DFT results

1. hydrogenated amorphous silicon, with 10% H (modelled as H12Si108), reaction Si-Si + H2S → Si-SH + H-Si of one molecule with one Si-Si bond, at one 2.39 Å bond picked for a low transition state, with the attacked Si bonded to 4 Si, and the leaving Si to 4 Si at angles of 94°, 120° and 124° to the bond: PBE0-D3(BJ) on r²SCAN+rVV10 geometries (remark: not checked against measurements; a learned potential made the glass; some cells of the glass have a lower form) energy of the pre-reaction complex relative to the gas-phase molecule and the bare glass -0.25 eV
2. fluorosilicate glass (SiOF) with 7 atomic percent fluorine (model composition Si36F8O68), reaction Si-F + H2S → Si-SH + HF of one molecule with one Si-F bond, for one representative 1.58 Å bond, attacked Si with Si–F 1.58 Å and Si–O 1.60, 1.60 and 1.62 Å, leaving F bonded to 1 Si: r²SCAN+rVV10 (remark: not checked against measurements; the glass is a bond-switching model) energy of the pre-reaction complex relative to the gas-phase molecule and the bare glass -0.49 eV